Simulation summary

Within r2SCAN+rVV10, the (010) surface of In3AsP2 (space group Cc) is found to have a specific surface energy of 0.76 J/m2.